First-principles data

formula & case & theory & remark & result \\
\hline
a-SiO$_2$ (4.1 OH/nm²) & etch step (*O)2SiF2 + HF(g) + MeOH(g) → (*O)SiF3 + *OH + CH3OH(g) (HF breaking the Si-O back bond, with MeOH as the proton's relay; once the site has reacted with 1 HF), at the silicon atom that originally has 1.57 and 1.58 Å Si-F bonds and 1.60 and 1.61 Å Si-O bonds, losing the 1.61 Å bond, 1.45 nm² per cell & r²SCAN+rVV10 & this method missed its lab check on barriers; a higher saddle may lie on the way; one patch of a glass that a learned potential made; one site of one small amorphous model; the surface is metastable, as it has a lower form & energy barrier from the adsorbed reactants to the transition state 0.55 eV; TS energy relative to isolated reactants -1.08 eV; reverse barrier from an intermediate 0.28 eV; overall E$_a$ (max. rise from any state to a later one, incl. desorption) 0.97 eV \\
clean m-HfO$_2$(001) & etch step PF3(g) → F (on 2 Hf) + PF2 (on 1 Hf and 1 O) (PF3 breaking its P-F bond), 1.06 nm² surface cell & r²SCAN+rVV10 & not checked against measurements; the surface is metastable, as it has a lower form & intrinsic activation energy (relative to the adsorbed reactant) 0.04 eV; transition state energy with respect to the separated reactants -0.83 eV; reverse activation barrier, E$_a$,rev 2.43 eV; highest overall barrier between any state and a later state on the energy profile 0.04 eV \\